Simulation summary

Compound; System; Theory; Remark; Energy of reaction (final minus initial state) [eV]
Ge DB backed by three Ge atoms near the Ge(001)/GeO2 interface; 1.5 Å into the Ge from interface 2, total charge 0, reaction: Ge• + HF → Ge-F + H; RPBE; "one path at one site in one model; the released atom ends up bonded, not free; the reactants have a lower arrangement; not checked against measurements"; 0.83